First-principles data

1. a single Cu adatom on Mo(110) with Ti in a quarter of its top layer: DFT-PBEsol (remark: the same calculation in r2SCAN+rVV10 missed its lab check on metal adatoms; the added element's arrangement is assumed) adatom binding energy relative to the free atom (negative = bound) -3.810 eV
2. lone Ru adatom on 3% biaxially compressed Cu(110): RPBE (remark: the same calculation in r2SCAN+rVV10 missed its lab check on metal adatoms; the adatom is metastable, as it's lower once it enters or rearranges the surface) adatom binding energy relative to the free atom (negative = bound) -3.725 eV
3. single Co adatom on Ir(1 ML, pseudomorphic)/Ru(0001): RPBE (remark: the same calculation in r2SCAN+rVV10 missed its lab check on metal adatoms; the added element's arrangement is assumed) adatom binding energy relative to the free atom (negative = bound) -3.392 eV
4. a single Cu adatom on Ta(110) with Mg in a quarter of its top layer: DFT-PBEsol (remark: the same calculation in r2SCAN+rVV10 missed its lab check on metal adatoms; the added element's arrangement is assumed) adatom binding energy relative to the free atom (negative = bound) -4.013 eV
5. single Cu adatom on W(110) with 0.25 ML Zr substituted into the top layer: DFT-PBEsol (remark: the same calculation in r2SCAN+rVV10 missed its lab check on metal adatoms; the added element's arrangement is assumed) adatom binding energy relative to the free atom (negative = bound) -3.967 eV